| compound | symmetry | case | functional | result |
|---|---|---|---|---|
| hexagonal YGaO3 | P6_3cm | lead-for-gallium substitution, 1 out of 6 | DFT (r2SCAN) | lattice parameter a 6.118 Å; unit-cell edge length c 11.85 Å; average bond length at the dopant site (5 nearest neighbors) 2.268 Å; change in average atomic volume 4.210 % |
| Yb7Au3 | P6_3mc | calcium-for-ytterbium substitution (site 1 of 3), 1 out of 28 | DFT (r2SCAN) | lattice parameter a 10.15 Å; unit-cell edge length c 6.392 Å; average bond length at the dopant site (3 nearest neighbors) 2.968 Å; change in average atomic volume 0.358 % |
| CuHgF5 | P-1 | cadmium-for-mercury substitution, 1 out of 4 | DFT-PBEsol | lattice parameter a 3.784 Å; unit cell dimension b 5.328 Å; unit-cell edge length c 5.467 Å; average bond length at the dopant site (6 nearest neighbors) 2.230 Å; change in average atomic volume -0.897 % |
| HfSe3 | - | I substituting for Se (3-fold site) in a sheet, 1 in 48 | DFT (r2SCAN) | lattice parameter a 3.746 Å; unit cell dimension b 5.432 Å; thickness d from the bottommost to the topmost atom 6.532 Å; avg. dopant–NN distance 2.802 Å; ΔA_atom/A_atom -0.368 % |
| HfCrPt6 | P4/mmm | zirconium-for-hafnium substitution, 1 out of 4 | DFT-PBEsol | lattice parameter a 3.933 Å; unit-cell edge length c 7.858 Å; average bond length at the dopant site (12 nearest neighbors) 2.802 Å; change in average atomic volume 0.108 % |
| Hf2ZrTaSi2 | Fmm2 | - | DFT (r2SCAN) | lattice parameter a 5.181 Å; unit cell dimension b 9.047 Å; unit-cell edge length c 9.207 Å |
| Rh2InSi | P4/mmm | - | DFT (r2SCAN) | lattice parameter a 2.899 Å; unit-cell edge length c 6.974 Å |
| InNbO4 | P2/c | Cu substituting for In, 25% Cu | hybrid DFT (HSE06) | lattice parameter a 4.771 Å; unit cell dimension b 5.731 Å; unit-cell edge length c 5.103 Å; average bond length at the dopant site (6 nearest neighbors) 2.035 Å; change in average atomic volume -3.204 % |
| WCr2 | - | (001) film, about 13 Å thick | DFT-PBEsol | lattice parameter a 2.946 Å; mean nearest-neighbour distance 2.513 Å; thickness d from the bottommost to the topmost atom 11.67 Å |
| Y2ScN3 | P-3m1 | lanthanum-for-yttrium substitution, 1 out of 18 | hybrid DFT (HSE06) | lattice parameter a 3.376 Å; unit-cell edge length c 8.265 Å; average bond length at the dopant site (6 nearest neighbors) 2.495 Å; change in average atomic volume 1.085 % |
| SrZrTeO6 | P312 | - | DFT (r2SCAN) | lattice parameter a 5.413 Å; unit-cell edge length c 5.275 Å |
| Al2MoO6 | P42/mnm | Ta substituting for Mo, 1 in 4 | DFT (r2SCAN) | lattice parameter a 4.492 Å; unit-cell edge length c 8.622 Å; average bond length at the dopant site (6 nearest neighbors) 1.977 Å; change in average atomic volume 0.852 % |